NiPdZn2 (space group P4/mmm) was studied in r²SCAN, where its E_form equals -0.40 eV per atom.
Within r²SCAN+rVV10, N3Nd2Tc (space group Immm) is found to have an E_form of -1.26 eV per atom.
BaCuS2ScSe (space group Cmcm) was studied in r²SCAN, where its E_form equals -1.81 eV per atom.
Y3Ru2Si3 (space group Cmcm) was studied in r²SCAN, where its E_form equals -0.91 eV per atom.
Within r²SCAN, Cl2Pd (space group Pnnm) is found to have an E_form of -0.63 eV per atom. Measurements on it find a formation enthalpy of -41.39 kcal/mol (orthorhombic, 298 K).
Li2PdSn (space group F-43m) was studied in r²SCAN, where its E_form equals -0.59 eV per atom.
ordered ZnSe0.2S0.8 (space group Imm2) was studied in HSE, where its E_form equals -0.95 eV per atom.
Within r²SCAN, PbHf2O5 (space group Amm2) is found to have an E_form of -3.09 eV per atom.
NaRhS2 (space group R3m) was studied in r²SCAN, where its E_form equals -0.92 eV per atom.
Within r²SCAN, Al2LaO6Y (space group R32) is found to have an E_form of -3.60 eV per atom.
Within r²SCAN, ordered K0.75Na0.25F (space group R-3m) is found to have an E_form of -2.88 eV per atom.
Rb2BaO2 (space group P-3m1) was studied in r²SCAN+rVV10, where its E_form equals -1.76 eV per atom.
Rh3InN (space group Pm-3m) was studied in r²SCAN, where its E_form equals -0.10 eV per atom.
Within r²SCAN+rVV10, H4Li2Mg (space group Cmmm) is found to have an E_form of -0.35 eV per atom.
praseodymium gallium garnet (Ga5O12Pr3) was studied in r²SCAN, where its E_form equals -2.72 eV per atom.
RbCu2Si (space group P-6m2) was studied in GGA-PBE, where its E_form equals -0.01 eV per atom.
As2Be2Mg (space group P-3m1) was studied in HSE, where its E_form equals -0.43 eV per atom.
Within r²SCAN+rVV10, AuLi4NaO4 (space group C2/m) is found to have an E_form of -1.60 eV per atom.
Within r²SCAN+rVV10, NaOsAlH6 (space group F-43m) is found to have an E_form of 0.03 eV per atom.
Within r²SCAN+rVV10, Cl2InTl (space group Fm-3m) is found to have an E_form of -1.08 eV per atom.
Within r²SCAN+rVV10, LiO6VW (space group Cm) is found to have an E_form of -2.43 eV per atom.
Within r²SCAN, LiPdH2 (space group P4/mmm) is found to have an E_form of -0.35 eV per atom.
Within r²SCAN+rVV10, Cs3InP2 (space group Ibam) is found to have an E_form of -0.54 eV per atom.
Within r²SCAN, Zr3Ir3BeP2 (space group P-62m) is found to have an E_form of -1.21 eV per atom.
C3Nb4 (space group Pm-3m) was studied in r²SCAN+rVV10, where its E_form equals -0.52 eV per atom.
O5SnTi2 (space group P2_1/c) was studied in r²SCAN, where its E_form equals -2.82 eV per atom.
Within GGA-PBE, BaBiSe (space group P4/nmm) is found to have an E_form of -1.12 eV per atom.
2H-NbS2 (space group P63/mmc) was studied in GGA-PBEsol, where its E_form equals -1.12 eV per atom. Experimentally, NbS2 (phase not stated) has a formation enthalpy of -1.23 eV/atom (298.15 K).
Within r²SCAN, In3Ir (space group Pnma) is found to have an E_form of -0.27 eV per atom.
Ge3Na3Ni (space group Cmcm) was studied in r²SCAN+rVV10, where its E_form equals -0.17 eV per atom.
Within r²SCAN, CdF6Hf (space group Fm-3m) is found to have an E_form of -3.49 eV per atom.
Ca3Rh4Sn4 (space group I-43m) was studied in r²SCAN, where its E_form equals -0.69 eV per atom.